Formula & Space group & Theory & Energy of formation [eV/atom] & experiment \\
\hline
BiGa2S4 & P4/nnc & r2SCAN+rVV10 & -0.72 & - \\
KPt4Ge2 & P42/mnm & r2SCAN & -0.44 & - \\
pyrochlore Cd$_{2}$Sb$_{2}$O$_{7}$ & - & r2SCAN & -1.55 & - \\
Ba$_{2}$Mg$_{2}$Sb$_{3}$ & C2/m & r2SCAN+rVV10 & -1.03 & - \\
1T-SiTe$_{2}$ & P$\bar{3}$m1 & r2SCAN+D4 & 0.04 & - \\
PbBiO$_{2}$I & I4mm & r2SCAN+rVV10 & -1.25 & - \\
Mg$_{2}$ZnS$_{3}$ & Cmc2$_{1}$ & HSE06 & -1.37 & - \\
Ba$_{4}$Lu$_{6}$O$_{13}$ & Iba2 & r2SCAN & -3.45 & - \\
GaAl3O6 & R-3 & r2SCAN & -2.99 & - \\
Ni$_{2}$SbTe & P$\bar{6}$m2 & r2SCAN & -0.20 & - \\
NdAuGa3 & I4mm & r2SCAN & -0.68 & - \\
Cu$_{2}$Mg$_{3}$O$_{5}$ & C2/m & r2SCAN+U & -1.85 & - \\
CdGa$_{4}$As$_{4}$Se & R3m & r2SCAN & -0.49 & - \\
Sc$_{3}$Te$_{2}$Se$_{2}$ & C2/m & r2SCAN & -1.67 & - \\
orthorhombic CaTiO$_{3}$ & - & r2SCAN & -3.46 & formation enthalpy = -1660.6 kJ/mol (298 K) \\
PbCu$_{2}$TeSe$_{2}$ & Cmc2$_{1}$ & r2SCAN+rVV10 & -0.20 & - \\
L12 Ni$_{3}$Pt & Pm$\bar{3}$m & r2SCAN & -0.09 & - \\
BaNd$_{2}$NiO$_{5}$ & Immm & r2SCAN+U & -3.00 & - \\
T2-MgAl$_{2}$C$_{2}$ & - & r2SCAN & -0.18 & - \\
MgSbF$_{5}$ & P2$_{1}$/c & r2SCAN+rVV10 & -3.06 & - \\
Y$_{2}$Rh$_{3}$In$_{5}$ & Cmc2$_{1}$ & r2SCAN+rVV10 & -0.66 & - \\
Pb$_{3}$Bi & Pm$\bar{3}$m & r2SCAN+rVV10 & 0.03 & - \\
P$_{4}$ON$_{6}$ & Pnnm & r2SCAN & -0.66 & - \\
Sb8Te9 & R-3m & r2SCAN & -0.11 & - \\